Simulation summary

r2SCAN+U gives a neutral O vacancy (V$_{\mathrm{O}}$) in manganese orthogermanate (Pbam) a change in total supercell magnetisation on introducing a vacancy of 0.00 Bohr magnetons.

r2SCAN+U gives a neutral Si vacancy (Vac$_{\mathrm{Si}}$) in CaVSi$_2$O$_6$ (C2/c) a change in total supercell magnetisation on introducing a vacancy of 0.58 Bohr magnetons.